HSE06 run on SnB4O7 (space group Pmn21) finished: hole Fermi surface complexity factor (HSE06) = 0.9, smallest principal hole effective mass (HSE06) = 1.51 m_e, HSE06-calculated hole mass mh along the highest-mass direction = 1.90 m_e, minimum vertical separation between the two highest valence bands near the VBM (HSE06) = 0.19 eV, assured hole Fermi surface complexity factor (HSE06) = 0.9, assured hole density-of-states effective mass (HSE06) = 1.66 m_e
HSE06 run on InMg₂AgTe₄ (space group I4̄2m) finished: hole Fermi surface complexity factor (HSE06) = 1.9, smallest principal hole effective mass (HSE06) = 0.66 m_e, HSE06-calculated hole mass mh along the highest-mass direction = 0.73 m_e, minimum vertical separation between the two highest valence bands near the VBM (HSE06) = 0.00 eV, assured hole Fermi surface complexity factor (HSE06) = 1.9, assured hole density-of-states effective mass (HSE06) = 1.04 m_e
HSE06 run on SnGa₄Sb₂Se (space group I4̄2m) finished: hole Fermi surface complexity factor (HSE06) = 1.1, smallest principal hole effective mass (HSE06) = 0.26 m_e, HSE06-calculated hole mass mh along the highest-mass direction = 0.45 m_e, minimum vertical separation between the two highest valence bands near the VBM (HSE06) = 0.06 eV, assured hole Fermi surface complexity factor (HSE06) = 1.1, assured hole density-of-states effective mass (HSE06) = 0.37 m_e
HSE06 run on InPrS₂ (space group R3̄m) (remark: without spin-orbit coupling) finished: hole Fermi surface complexity factor (HSE06) = 1.1, smallest principal hole effective mass (HSE06) = 0.18 m_e, HSE06-calculated hole mass mh along the highest-mass direction = 0.41 m_e, minimum vertical separation between the two highest valence bands near the VBM (HSE06) = 1.82 eV, assured hole Fermi surface complexity factor (HSE06) = 1.1, assured hole density-of-states effective mass (HSE06) = 0.30 m_e
HSE06 run on Y₂Te₅O₁₃ (space group P1̄) finished: hole Fermi surface complexity factor (HSE06) = 1.6, smallest principal hole effective mass (HSE06) = 1.62 m_e, HSE06-calculated hole mass mh along the highest-mass direction = 9.82 m_e, minimum vertical separation between the two highest valence bands near the VBM (HSE06) = 0.08 eV, assured hole Fermi surface complexity factor (HSE06) = 1.6, assured hole density-of-states effective mass (HSE06) = 3.73 m_e
HSE06 run on SnGa₂Te (space group I4̄2d) finished: hole Fermi surface complexity factor (HSE06) = 1.5, smallest principal hole effective mass (HSE06) = 0.37 m_e, HSE06-calculated hole mass mh along the highest-mass direction = 0.37 m_e, minimum vertical separation between the two highest valence bands near the VBM (HSE06) = 0.01 eV, assured hole Fermi surface complexity factor (HSE06) = 1.5, assured hole density-of-states effective mass (HSE06) = 0.50 m_e